First-principles data

rhombohedral Ir<sub>2</sub>Te<sub>3</sub> (R-3c, rhombohedral) was studied in DFT-r2SCAN, where its ε<sub>2</sub>^inter(0.5 eV) equals 6.6, its ε<sub>2</sub>^inter(0.75 eV) equals 6.1, its ε<sub>2</sub>^inter(1 eV) equals 15, its ε<sub>2</sub>^inter(1.25 eV) equals 25, its ε<sub>2</sub>^inter(1.5 eV) equals 21 and its ε<sub>2</sub>^inter(2 eV) equals 17.
Within r2SCAN+rVV10, tetragonal Ba<sub>2</sub>Sb<sub>4</sub>SiS<sub>10</sub> (P4<sub>2</sub>/mbc, tetragonal) is found to have a splitting of the top two valence bands of 0.20 eV.
rhombohedral Mg<sub>9</sub>SrBa<sub>2</sub> (R-3m, rhombohedral) was studied in DFT-r2SCAN, where its ε<sub>2</sub>^inter(3 eV) equals 6.3 and its ε<sub>2</sub>^inter(5 eV) equals 1.6.
Nb2VSe6 (P-1) was studied in r2SCAN+rVV10, where its Nb–Se nearest-neighbor distance equals 2.45 Å and its V–Se nearest-neighbor distance equals 2.56 Å.
triclinic C<sub>16</sub>H<sub>16</sub>NO<sub>2</sub>Ru (P-1, triclinic) was studied in r2SCAN+rVV10, where its 2p orbital population per N atom (occupied states) equals 3.6, its DOS-weighted average of E − E<sub>VBM</sub> over occupied N 2p states equals -4.03 eV, its 1s orbital population per H atom (occupied states) equals 0.7, its DOS-weighted average of E − E<sub>VBM</sub> over occupied H 1s states equals -5.96 eV, its 4d orbital population per Ru atom (occupied states) equals 6.9 and its DOS-weighted average of E − E<sub>VBM</sub> over occupied Ru 4d states equals -2.84 eV.
Ti5FeSb2 (I4/mcm) was studied in DFT-r2SCAN, where its site-projected magnetic moment of Fe equals 2.29 μB.
Within DFT-r2SCAN, Zr3Pd4Ge4 (Immm) is found to have a Bader partial charge averaged over Zr sites of 1.61 e, a Bader partial charge averaged over Pd sites of -0.72 e and a Bader partial charge averaged over Ge sites of -0.49 e.
monoclinic RaN<sub>2</sub> (C2/c, monoclinic) was studied in DFT-r2SCAN, where its d<sub>NN</sub>(N–N) equals 1.24 Å and its Ra–N nearest-neighbor distance equals 2.75 Å.
Within r2SCAN+rVV10, MgIn2S4 (I-42m) is found to have a Mg–S nearest-neighbor distance of 2.44 Å and an In–S nearest-neighbor distance of 2.47 Å.
Within DFT-r2SCAN, Sr2Pd3 (Immm) is found to have a volume per atom of 23.3 Å^3/atom.
Within DFT-r2SCAN, cubic In<sub>2</sub>Ir<sub>3</sub>La<sub>5</sub> (I2<sub>1</sub>3, cubic) is found to have a free-carrier plasma energy without interband screening of 1.68 eV, a lowest bulk plasmon energy of 11.63 eV, a total solar absorptance of an opaque surface of 49 %, a visible light transmission (VLT) through a 10 nm film of 27 % and an average interband dielectric loss factor ε″ over the 800–2500 nm band of 30.
rhombohedral MgTe (R-3m, rhombohedral) was studied in r2SCAN with spin–orbit coupling, where its spin-splitting energy ΔE (VB) equals 0.00 meV, its valence-band spin-splitting coefficient α equals 0.00 eV Å, its SOC-induced conduction-band spin splitting equals 0.00 meV and its conduction-band spin-splitting coefficient α equals 0.00 eV Å.
Within DFT-HSE06, monoclinic TcNa<sub>3</sub>O<sub>4</sub> (P2/c, monoclinic) is found to have a calculated bandgap energy of 1.42 eV.
cubic ScCu<sub>6</sub>O<sub>8</sub>Cl (Fm-3m, cubic) was studied in DFT-HSE06, where its max. abs. magnetic moment per Cu atom (within atomic spheres) equals 0.72 μB.
Within DFT-r2SCAN, monoclinic Ti<sub>4</sub>CaSr<sub>3</sub>O<sub>12</sub> (C2, monoclinic) is found to have a distance to the convex hull of 10 meV per atom, an atomisation energy per atom of 6.46 eV atom⁻¹ and a density ρ of 4.85 g/cm³.
Within DFT-HSE06, orthorhombic Ta<sub>2</sub>Ba<sub>2</sub>TeO<sub>10</sub> (Pbca, orthorhombic) is found to have a calculated bandgap energy of 5.03 eV.